Computed values

Compound & Space group & Case & experiment & Functional & Calculated smallest direct gap [eV] \\
\hline
In2Ga2AsP2Sb & P2 & -1% (100) biaxial strain & - & r2SCAN & 0.356 \\
SrBi2TiO6 & R3 & at 4 GPa & - & evGW@r²SCAN & 4.261 \\
CdHg2Zn2S5 & R3m & on the lattice of MgHg2Zn2S5 & - & HSE06 & 1.557 \\
Cs2HfBr6 & Fm-3m & on the lattice of Cs2HfI6 & - & HSE06 & 4.646 \\
Y4Te3S4 & C2/m & +3.6% shear strain between [100] and [010] & - & OFR2 & 1.601 \\
LaLuS3 & Cmcm & - & - & HSE06 & 2.042 \\
high-pressure clinoenstatite (magnesium metasilicate) & - & -0.75% (001) biaxial strain & unstrained MgSiO3 (enstatite, Pbca): band gap = 8.8 eV (300 K, normal-incidence specular reflectance) & SCAN0 & 7.997 \\
Cs2PdH4 & P42/mnm & - & - & B3PW91 & 4.629 \\
InAl3Sb4 & P-43m & - & - & GW (G0W0@HSE06) & 1.607 \\
NaLuTe2 & P-3m1 & - & - & BEEF-vdW & 2.177 \\
LaLuCu2O2S2 & P4mm & - & - & r2SCAN & 1.702 \\
dilithium sulfide & Pnma & - & - & DD-r²SCANH & 6.234 \\